{"formula": "KZn4P3", "sg": "R-3m", "case": "Ga substituting for Zn (4-fold site), 1 in 16", "xc": "r2SCAN+D4+SOC", "remark": "doubtful: it includes the strain energy of another functional's geometry", "energy of substitution [eV]": 0.66}
{"formula": "AuInSb", "sg": "P3m1", "case": "(11-20) surface, 8.1 Å film", "xc": "r2SCAN+SOC", "electronic density of states near the Fermi level (within about 0.2 eV) [states/eV per atom]": 0.489}
{"formula": "CuS (cupric sulfide)", "sg": "F4̄3m", "xc": "r²SCAN", "electronic density of states near the Fermi level (within about 0.4 eV) [states/eV per atom]": 0.754}
{"formula": "ordered In₀.₈Al₀.₂As₀.₈Sb₀.₂", "sg": "I4̄m2", "case": "neutral indium antisite on the arsenic site (next to 4 In), 30-atom host supercell, chemical potentials taken from the elemental phases", "xc": "SG4", "remark": "doubtful: it includes the strain energy of another functional's geometry", "E_f [eV]": 2.03}
{"formula": "Sr₂CdO₃", "sg": "Immm", "xc": "GW (G0W0@PBE)", "theoretical bandgap energy [eV]": 2.93}
{"formula": "NbCoGe", "sg": "F-43m", "case": "neutral Co interstitial, 48-atom cell", "xc": "GGA-PBEsol", "remark": "doubtful: the moment doesn't fit the electron count, so bands are partly filled on this k-mesh", "theoretical maximum gap around the Fermi energy [eV]": 0.530, "theoretical electronic gap between occupied and empty levels [eV]": 0.000}
{"formula": "LaCoC₂(010) surface", "sg": "Cc", "case": "8.1 Å thick", "xc": "r2SCAN+rVV10", "IP [eV]": 2.95}
{"formula": "WTiMo2S8", "sg": "Pmm2", "case": "Sc substituting for Mo (site 2 of 2), 1 in 4", "xc": "MS0", "remark": "doubtful: it includes the strain energy of another functional's geometry", "energy of substitution [eV]": -0.78}
{"formula": "Ge2HfTiO6", "sg": "R3m", "case": "neutral O vacancy (site 1 of 2), 40-atom cell", "xc": "r²SCAN", "average outward movement of the atoms coordinating the defect site [Å]": -0.085, "maximum change in position of a host atom [Å]": 0.847}
{"formula": "ZnGeO3", "sg": "Pnma", "case": "(001) surface, 7.5 Å film", "xc": "HSE", "surface energy σ [J/m²]": 1.21}
{"formula": "ordered W₀.₁Mo₀.₉(110) surface", "sg": "P4/mmm", "case": "8.9 Å thick", "xc": "GGA-PBEsol", "surface energy σ [J/m²]": 3.19}
{"formula": "Hf4RhPd", "sg": "Cmmm", "case": "(100) surface, 6.9 Å film", "xc": "r²SCAN", "WF [eV]": 3.93}
{"formula": "TmFe₄Cu₃O₁₂", "sg": "Im3̄", "case": "neutral hydrogen interstitial, 40-atom host supercell", "xc": "GGA-PBEsol", "remark": "doubtful", "M_tot per cell [μ_B]": 14.68}
{"formula": "Mn7VB8", "sg": "Cc", "case": "far pair", "xc": "r²SCAN", "electronic density of states near the Fermi level (within about 0.4 eV) [states/eV per atom]": 0.409, "spin polarisation near the Fermi level [%]": 16.88, "M_tot per cell [μ_B]": 29.67, "largest single-site spin moment (m_max) [μ_B]": 2.337, "pair binding energy (negative = bound) [eV]": -0.043}
{"formula": "Sr₂SnI₆", "sg": "R3̄m", "case": "bismuth dopant on a tin site, on 1 of 4 sublattice sites", "xc": "HSE06+D3(BJ)", "remark": "doubtful", "M_tot per cell [μ_B]": 0.500, "largest single-site spin moment (m_max) [μ_B]": 0.238}
{"formula": "Al₃PAsSb", "sg": "C222₁", "xc": "GGA-PBEsol", "remark": "doubtful", "static dielectric constant ε_0": 12.2}
{"formula": "Ru₃CoNi₂Al₆", "sg": "I4/mmm", "case": "neutral ruthenium antisite on the aluminum site (8-fold site), 24-atom host supercell", "xc": "LDA", "electronic density of states near the Fermi level (within about 0.4 eV) [states/eV per atom]": 0.534, "spin polarisation near the Fermi level [%]": -1.57, "M_tot per cell [μ_B]": 0.758, "largest single-site spin moment (m_max) [μ_B]": 0.427}
{"formula": "ZrNbTe4", "sg": "C2/m", "case": "sheet, 2 layers", "xc": "rev-vdW-DF2", "electronic density of states near the Fermi level (within about 0.2 eV) [states/eV per atom]": 0.592}
{"formula": "Au₆AgIn₂", "sg": "P4₂/mnm", "xc": "PET-OMAD-S (machine-learned potential)", "minimum optical phonon frequency ω_min at the Γ point (imaginary modes negative) [1/cm]": 31.52}
{"formula": "Sc₄HfN₅(010) surface", "sg": "Immm", "case": "4.5 Å thick", "xc": "r²SCAN", "electronic density of states near the Fermi level (within about 0.2 eV) [states/eV per atom]": 0.339}
{"formula": "K2HgTe2", "sg": "C2/m", "case": "(010) surface, 7.0 Å film", "xc": "HSE", "theoretical bandgap energy [eV]": 2.66}
{"formula": "Au2Ag7InSn2", "sg": "P3m1", "case": "neutral N interstitial, 48-atom cell", "xc": "HSE", "electronic density of states near the Fermi level (within about 0.4 eV) [states/eV per atom]": 0.249}
{"formula": "ZrB₂ (zirconium diboride)", "sg": "P3̄m1", "xc": "r2SCAN+D3(BJ)-ATM", "electronic density of states near the Fermi level (within about 0.4 eV) [states/eV per atom]": 0.091}
{"formula": "LaNiGeN", "sg": "P4/nmm", "case": "neutral nickel antisite on the germanium site, 32-atom host supercell", "xc": "HSE", "electronic density of states near the Fermi level (within about 0.4 eV) [states/eV per atom]": 0.318}